Simulation summary

MgZrN2 [R-3m], (11-20) surface, 6.4 Å film by HSE => theoretical band gap 2.63 eV
(11-20) Al1 B1 N2 surface [P3m1], 5.7 Å film by r²SCAN+rVV10 => theoretical band gap 2.81 eV